## W (Im$\bar{3}$m, #229), substitutional Os on the W site at the 1/2⟨111⟩ edge dislocation, 1/2⟨111⟩(110) slip system, dislocation line along ⟨112⟩, one defect every 7.7 Å along the dislocation
GGA-PBEsol results
distance of its best site from the core's centre: 0.7 Å